First-principles data

ωB97M-V/SMD//B3LYP-D4 gives acetic acid-induced Sn–O scission in Sn(OH)3-OSn(OH)3 (a cluster mimicking SnO2) in aqueous medium (plus 3 explicit H2O, etchant conc. 1 M, route beginning with attachment of the incoming group to the metal) (remark: this method missed its lab check; the metal has fewer neighbors than in many solids, so may react far more easily than its film; the metal may hold too few waters; ωB97M-V's barriers on metals are below measured ones; forms with a further bridge, which can be much lower, were left out) a gas-phase electronic contribution to the activation free energy at 25 °C of 44.1 kJ mol⁻¹, a solvation contribution to the Gibbs free energy of activation (implicit solvent, 25 °C) of 3.2 kJ mol⁻¹, a zero-point correction to the Gibbs free energy barrier at 25 °C of -3.5 kJ mol⁻¹, a finite-temperature enthalpy correction to the Gibbs free energy barrier (without ZPVE) at 25 °C of -2.9 kJ mol⁻¹ and an entropy term (-TΔS) of the free energy barrier at 25 °C of 6.9 kJ mol⁻¹.
r²SCAN-D4//ωB97X-D3(BJ) predicts that the gas-phase dissociative electron attachment e⁻ + Se(NHMe)(NEtMe) → Se(NEtMe)⁻ + NHMe (remark: not checked against measurements) has a thermochemical threshold Eth(0 K) of 0.39 eV.
rev-vdW-DF2 predicts that the band of the bend of OH bonded to Si (the lower in wavenumber of 2 such; one mode per cell) at the reacting site after the step O-H* + SiMe3(NC4H8) → O-SiMe2(NC4H8)* + CH4 on hydroxylated α-cristobalite SiO2(101) (single silanols, 4.9 OH/nm²) (1.6 nm² per periodic cell) (remark: not checked against measurements; the product may have lower forms) has an IR intensity per cell with the field normal to the surface of 0.5 km/mol.
r²SCAN+rVV10//rev-vdW-DF2 gives Ni(CH2CHCH2)2 adsorbed on Cl-precovered (7.8 nm⁻²) Si-terminated NiSi2(111) (slab cell with a surface area of 1.15 nm²) (remark: a rough estimate, and no saddle; the path's top lies elsewhere) an adlayer penetration energy, referenced to the gas-phase molecule of 1.57 eV.
r²SCAN+rVV10 predicts that the reaction Hf* + NH3(g) → Hf(NH3)* at a top Hf atom (originally bonded to 6 F; already out on the surface, 6.3 Å from its lattice site) on fluorinated (-111)-oriented slab of monoclinic HfO2 with 18.3 × 10¹⁴ fluorine atoms per cm² (surface: rebuilt, cell area: 1.31 nm²) (remark: not checked against measurements; the surface has many rebuilt forms, and lower ones may exist; the surface is metastable, as it has a lower form) has a reaction energy of the ligand uptake step of -1.63 eV.
(RPA+rSE)@PBEsol//r²SCAN+rVV10 predicts that the reaction HF(g) → HF(surface, split or whole) on AlN(0001), with three F for every four top Al atoms, after adsorbing 1.0 HF per nm² (1.00 nm² cell) (remark: not checked against measurements; a rebuilt layer, which a real surface needn't reach; the polar slab has an unscreened field) has a ΔEr averaged over coverage from 0 to this value of -1.61 eV.
r²SCAN with HSE06 band edges predicts that Ga-site Co in cubic gallium aluminum phosphide Ga3AlP4 (No. 215) (ordered alloy) (remark: this method missed its lab check on levels) has a ZPL of the conduction-band-to-defect transition (initial charge state 0) of 1.69 eV, an E_rel (e⁻ capture at q = 0) of 0.27 eV, an average phonon energy for electron capture in charge state 0 of 36 meV, a lower limit of the Huang-Rhys parameter for electron capture at q = 0 of 7.5, a classical barrier for nonradiative electron capture in the 0 charge state of 1.83 eV and a spectral width of the emission at T = 300 K (e⁻ capture, initial q = 0) of 0.30 eV.
HSE06 at r²SCAN's lattice predicts that Ca on Ga's site next to interstitial F in wurtzite GaN (P63mc) (charge -1, C1 symmetry, local vibrational mode: the highest of 9, mostly of atoms other than the defect's F) has a mode frequency (harmonic) of 854 cm⁻¹.
rev-vdW-DF2 predicts that an ordered monolayer of the carboxylic acid C11H5F17O2 (R-COOH → RCOO* + ½ H2, R = 1H,1H,2H,2H-perfluorodecyl) on bare (111)-oriented nickel surface (1-molecule cell, 2.4 molecules/nm²) has a number of gauche defects in the chains of 0 per cell, a mean number of surface anchoring bonds of 2 per molecule and a bond length ⟨r(O_mol–Ni_surf)⟩ of 1.94 Å.
PBEsol ΔSCF on r²SCAN+rVV10 geometries predicts that an O atom (bonded to H and C) of intact adsorbed acetic acid on clean β-Si3N4(10-10) surface (adsorption density 0.76 nm⁻²) (remark: not checked against measurements; at best metastable, as a reacted form is lower; a bond of the surface opens) has a binding-energy shift ΔEb of the O 1s photoemission peak, taking O attached to both H and C in gas-phase AcOH as zero of -2.04 eV.
r²SCAN+rVV10 predicts that S-substituted amorphous Al2O3 (2.7 O/nm² replaced, initially bare surface) (1.11 nm² slab cell) (remark: a rebuilt layer, which a real surface needn't reach; one patch of a glass that a learned potential made) has a vacuum level shift relative to the unmodified surface, referenced to the electrostatic potential deep in the slab of 0.58 eV.
r²SCAN+rVV10//rev-vdW-DF2 gives Al(iPr-amd)I2(ads) → AlI2(ads) + iPr-amd(ads) on Ni2Al3(10-11) with Al termination (iPr-amd: N,N'-diisopropylacetamidinate) (remark: this method puts whole depositions too far uphill) a ΔEr (each adsorbed species calculated separately) of -0.33 eV.
RPBE predicts that a V adatom on Ru(0001) (remark: the same calculation in r2SCAN+rVV10 missed its lab check on metal adatoms) has an adatom binding energy relative to the free atom (negative = bound) of -4.835 eV.
PBE0-D3(BJ) on r²SCAN+rVV10 geometries gives the reaction Ge-Se + H2S → Ge-SH + H-Se of one molecule with one Ge-Se bond in a-GeSe2 (one scissile bond of 2.44 Å selected for a low-lying transition state, with 2 Se around the target Ge and 2 Ge around the leaving Se, whose other bond is at 94° to it) (remark: barely checked against measurements; a learned potential made the glass; probably about 0.2 eV too low, to judge by coupled cluster on molecules; the attacked bond doesn't fully break) a transition-state energy relative to the gas-phase molecule and pristine glass of 0.34 eV and a barrier to reaction from the molecule's energetically most favourable state beside the bond of 0.64 eV.
DLPNO-CCSD(T)/CBS//B3LYP-D4 plus ωB97M-V/SMD solvation predicts that Si–O bond cleavage in SiF3-OSiH3 (a cluster model of SiO2) by OH⁻ in aqueous solution (microsolvated with 1 extra H2O, 1 mol·L⁻¹ etchant, associative (via adduct)) (remark: this method missed its lab check; the change with temperature is unreliable; with so few waters the barrier may be far off) has a lg(k/s⁻¹) per bond from Eyring theory at 80 °C and c(etchant) = 1 mol/L of 0.3.
LC-ωPBE-D3(BJ)/SMD//B3LYP-D4 gives the aqueous cleavage of the Si-O bond of Si(OSiH3)2(O⁻)-OSiH3 (a cluster model of SiO2 in an alkali) by OH⁻ (3 additional explicit water molecules, 1 M etchant, associative mechanism) (remark: this method missed its lab check; continuum solvation is poor at so high a charge) a Gibbs energy change ΔG for forming the prereaction complex from the separated reactants at 25 °C of 28.7 kJ mol⁻¹, a G(TS1) − G(separated reactants) for Si–O bond formation with H transfer at 25 °C of 81.6 kJ mol⁻¹, a ΔGIM relative to the sum of the isolated reactants (adduct intermediate, T = 25 °C) of 38.8 kJ mol⁻¹, a G(TS2) − G(separated reactants) for the Si–O bond-breaking step at 25 °C of 52.4 kJ mol⁻¹ and a ΔGPC relative to isolated reactants (T = 25 °C) of -3.0 kJ mol⁻¹.